bare W(110), reaction SiMe2(nBu)(NMe2) → SiMe2(nBu)* + NMe2* (SiMe2(nBu)(NMe2) = butyl(dimethylamino)dimethylsilane), 1.13 nm² cell by r²SCAN+rVV10 (remark: not checked against measurements) → energy of the adsorbed products relative to the separated reactants -2.18 eV
(010)-oriented YF3 surface, ligand transfer F* + BCl3 → Cl* + BFCl2, which hands Cl to a top Y atom (originally bonded to 8 F), 1.66 nm² cell by HSE06-D3(BJ)//r²SCAN+rVV10 (remark: not checked against measurements) → E_ads before reaction (negative = bound) -0.98 eV, ΔE_r from isolated reactants to desorbed products -0.54 eV, final-state energy before desorption, relative to the separated reactants -0.86 eV, ΔE_des of the gaseous product 0.32 eV
amorphous In-Zn oxide (In:Zn = 2:1), Zn atom (neighbours O at 1.86, 1.99, 2.00 and 2.03 Å; H at 1.80 Å; nearest metal Zn at 3.00 Å; 1.8 Å from the defect) at an O vacancy holding two H (charge +1; as two H on metals; the missing O was bonded to 3 In and 1 Zn; nearest metals In at 2.2 Å, In at 2.2 Å, In at 2.5 Å, Zn at 2.6 Å and In at 3.3 Å) by LAK on r²SCAN geometries (remark: a learned potential made the glass; the structure isn't a minimum in HSE06; this form is never the stable one in HSE06) → s contribution to the local spin moment in the PAW sphere -0.015 electrons, p component of the local spin magnetization in the PAW sphere -0.010 electrons, d-projected spin population within the atomic PAW sphere 0.105 electrons
isolated Ir adatom on the bare TiN(100) surface by rev-vdW-DF2 (remark: the same calculation in r2SCAN+rVV10 missed its lab check on metal adatoms) → adsorption energy referenced to the isolated gas-phase atom (negative if bound) -4.976 eV